DFT results

- a-GaZnO (Ga:Zn = 2:1), O atom (bonded to 2 Ga and 1 Zn; to 2 Ga and 2 Zn without the defect; 2.86 Å from the defect) at an O vacancy (charge +2; the missing O was bonded to 2 Ga and 1 Zn; nearest metals Ga at 2.0 Å, Ga at 2.3 Å, Zn at 2.5 Å, Ga at 3.1 Å and Ga at 3.4 Å): DFT-r2SCAN (remark: such values missed their lab check; a learned potential made the glass; includes a lasting rearrangement of the glass) C_Q (e²qQ/h) of ¹⁷O 4.91 MHz, EFG asymmetry parameter η 0.42